Within PBEsol, Cd2Pb2SSe3 [Cm] (pressurized to 1.5 GPa) (remark: doubtful) is found to have a mean electron effective mass of 0.20 electron masses.